DFT results

- Mg4Co (space group C2/c), (001) surface, 7.8 Å film: DFT (PBEsol) magnetic moment 0.15 μ_B/atom
- BaMnAs₂O₈ (space group #12), (100) face, 8.1 Å slab: DFT (PBEsol) (remark: not the ground state) magnetic moment 0.08 μ_B/atom
- CaFeNiAs₂ (space group #119), (100) face, 7.9 Å slab: HSEsol (remark: not the ground state) magnetic moment 0.60 μ_B/atom
- KNiCl₃ (space group #12): M06-SX magnetic moment 0.40 μ_B/atom
- Ba₂PoMnO₆ (space group #225), (110) face, 11.6 Å slab: DFT (PBEsol) (remark: not the ground state) magnetic moment 0.30 μ_B/atom
- Co₄Ni (space group #71): r2SCAN meta-GGA magnetic moment 1.58 μ_B/atom
- Mn₆Ge₂P (space group #189), (101̄0) face, 5.5 Å slab: r2SCAN meta-GGA magnetic moment 2.30 μ_B/atom
- V₄Ru₃Co (space group #123): DFT (PBEsol) magnetic moment 0.17 μ_B/atom
- RuIrCo₄ (space group #38), (010) face, 3.9 Å slab: r2SCAN meta-GGA magnetic moment 1.56 μ_B/atom
- Eu2RuH6 (space group Fm-3m), (110) surface, 5.2 Å film: r2SCAN meta-GGA magnetic moment 1.56 μ_B/atom
- Mn₃N₂ (space group #167), (0001) face, 9.1 Å slab: MS-B86bl magnetic moment 1.41 μ_B/atom
- CsVMo2O8 (space group P-3m1), (10-10) surface, 14.7 Å film: DFT (PBEsol) magnetic moment 0.17 μ_B/atom
- Hf₂Si, (101̄0)-cut slab, t ≈ 12 Å, outermost Hf atoms replaced with Ti: DFT (PBEsol) magnetic moment 0.08 μ_B/atom
- ordered Zr₀.₅Ti₀.₅CoNi₆ (space group #139): r2SCAN meta-GGA magnetic moment 0.52 μ_B/atom
- Ru₂Ni₃Cu₂ (space group #166), (112̄0) face, 5.2 Å slab: r2SCAN meta-GGA magnetic moment 0.32 μ_B/atom
- Zr₂FeIn (space group #123), (110) face, 8.9 Å slab: DFT-LDA magnetic moment 0.00 μ_B/atom
- NiFe, (110)-cut slab, film thickness ~10 Å, {110}-oriented with respect to the parent cubic axes: HSE06 hybrid DFT magnetic moment 2.03 μ_B/atom
- CoPtCu (space group I4mm), (100) surface, 4.0 Å film: r2SCAN meta-GGA magnetic moment 0.79 μ_B/atom
- ordered GdPd₂Si₀.₅Ge₁.₅ (space group #38): DFT (PBEsol) magnetic moment 1.41 μ_B/atom
- CrIrGa2 (space group Fm-3m): DFT-LDA magnetic moment 0.73 μ_B/atom
- GdPdSb, (101̄0)-cut slab, ca. 8 Å thick: LDA+U magnetic moment 2.35 μ_B/atom
- Ca2MnO4, (010) film, about 14 Å thick (on the ordered crystal's own axes), with Pb for the outermost Ca: HSE06 hybrid DFT magnetic moment 0.43 μ_B/atom
- Rb₂PuCl₆ (space group #164), (101̄0) face, 6.3 Å slab: HLE16 magnetic moment 0.44 μ_B/atom
- La₄Co₃NiO₁₀ (space group #2): r2SCAN meta-GGA magnetic moment 0.39 μ_B/atom
- Co₄NiCu (space group #156): r2SCAN meta-GGA magnetic moment 1.31 μ_B/atom
- IrRhCo₂ (space group #119), (100) face, 7.2 Å slab: HSE06 hybrid DFT magnetic moment 1.56 μ_B/atom
- Fe₂RhAu (space group #139): AM05 magnetic moment 1.64 μ_B/atom
- TaNb3Co8Ga4 (space group Pm-3m): BEEF-vdW magnetic moment 0.50 μ_B/atom
- HoCuAs₂ (space group #129): HSE12s magnetic moment 0.99 μ_B/atom
- PrAlO₃ (space group #167): r2SCAN meta-GGA magnetic moment 0.40 μ_B/atom
- SmScO₃ (space group #62): DFT (PBEsol) magnetic moment 1.00 μ_B/atom
- TiTcCoSn (space group #216), (110) face, 4.3 Å slab: r2SCAN meta-GGA (remark: doubtful) magnetic moment 0.31 μ_B/atom